Calculated properties

r2SCAN gives Al1 Fe2 Rh3 (Cmmm, No. 65) an average QTAIM atomic volume of Fe of 10.2 Å^3, an average QTAIM atomic volume of Rh of 18.1 Å^3 and an average QTAIM atomic volume of Al of 5.3 Å^3.
r2SCAN+rVV10 predicts that C3H2AgN3O2 (P21/c) has an elastic tensor component C46 of 1.2 GPa.
r2SCAN gives Bi2 Pt3 S2 (C2/m, No. 12) an Im ε_inter at ħω = 0.5 eV of 33, an Im ε_inter at ħω = 0.75 eV of 30, an Im ε_inter at ħω = 1 eV of 24, an Im ε_inter at ħω = 1.25 eV of 21, an Im ε_inter at ħω = 1.5 eV of 23 and an Im ε_inter at ħω = 2 eV of 18.
r2SCAN+rVV10 predicts that I4 Li1 Sc1 (C2/m, No. 12) has an E_hull of 11 meV atom⁻¹, an atomisation energy per atom of 3.34 eV/atom, a ρ_calc of 4.55 g/cc and a formation energy with SOC of -1.385 eV/atom.
r2SCAN+rVV10 gives Bi1 Ca1 Mg2 P1 (P3m1, No. 156) a me* (∥ ab) of 0.29 mₑ and an effective electron mass in the c direction of 2.8 mₑ.
r2SCAN gives Cr1 Li1 O4 Tl1 (P6₃, No. 173) a cell volume per atom of 16.0 Å³/atom.
r2SCAN+U predicts that Ag2 F8 Pu1 Sr1 (Pmmm, No. 47) has a distance between the nearest plutonium and fluorine atoms of 2.21 Å, a distance between the nearest silver and fluorine atoms of 2.40 Å and a distance between the nearest strontium and fluorine atoms of 2.43 Å.
r2SCAN+rVV10 gives C₉H₁₁O₃N (P1, No. 1) a mh* (3° from b) of 5.2 mₑ and a hole effective mass at 15° from the normal to the ab plane of 43 mₑ.
r2SCAN gives Ag1 Ga3 Zn3 (P6₃/m, No. 176) an average QTAIM charge of Ag of -0.38 e, an average QTAIM charge of Zn of 0.12 e and an average QTAIM charge of Ga of 0.01 e.
r2SCAN gives Ba1 Mo1 O6 Pd1 (P312, No. 149) a G of 35.3 GPa, a modulus of elasticity in tension of 94.1 GPa, a Poisson coefficient of 0.33, a ρ_calc of 5.32 g/cc, a bulk modulus under hydrostatic loading of 88.5 GPa and an AU of 1.1.
r2SCAN+rVV10 predicts that Ba1 Ca3 Ni1 (Pmn2₁, No. 31) has a Drude plasma energy ħΩ_p of 1.69 eV, a root-mean-square Fermi velocity of 2.59 ×10⁵ m/s, a ρλ of 48.3 ×10⁻¹⁶ Ω m², a lowest plasma frequency ωp of 1.45 eV, a maximum plasma energy ħω_p of 1.81 eV and a ρ × λ (best axis) of 42.8 ×10⁻¹⁶ Ω m².
r2SCAN+rVV10 shifted to the HSE06 gap predicts that CsRbPtSe2 (Imm2) has a n (E ∥ a, λ = 589 nm) of 2.95, a refractive index along the b axis at 589 nm of 2.53 and a nc(589 nm) of 2.14.